First-principles data

Calculations on the (10-11) surface of Ba2CdTeO6 (space group R-3) with r²SCAN (remark: perhaps lowered by a distortion) yield a surface energy of 1.1 J/m².